First-principles data

We ran r2SCAN on LaYSbO<sub>2</sub> [I4mm] and found that its reflectance (450 nm) is 17 %, its reflectance (550 nm) is 10 %, its reflectance (633 nm) is 47 % and its reflectance (650 nm) is 52 %.